formula	space group	case	theory	E_surf [J m⁻²]	measured
V	Im-3m	(110) surface, 12.6 Å film	EAM (force field)	2.1	V (bcc, Im-3m): mean surface energy 2.5 J/m²
CdO(110)	#225	film thickness 10.1 Å	GGA-PBE	1.1	CdO (Fm-3m): mean surface energy 0.5 J/m² (rough surface enthalpy from heat of dissolution of powder, heat of solution calorimetry)
CrTiHfN3	Imm2	(010) surface, 8.6 Å film	GGA-PBEsol	1.3	-
Mn(110)	#225	film thickness 8.7 Å	MEAM (force field)	1.5	-